DFT results

WC run on ordered LiSn0.5Ge0.5S2 [Cm] (remark: doubtful: it includes the strain energy of another functional's geometry) finished: ΔHf = -0.8 eV per atom
LDA run on Y2Cu2Ga [Cmmm] (remark: doubtful: it includes the strain energy of another functional's geometry) finished: ΔHf = -0.4 eV per atom
PBEsol run on Ti2GeO [R-3m] finished: ΔHf = -1.5 eV per atom
PBEsol run on intermetallic HfPd3Zn2 [P4/mmm] finished: ΔHf = -0.6 eV per atom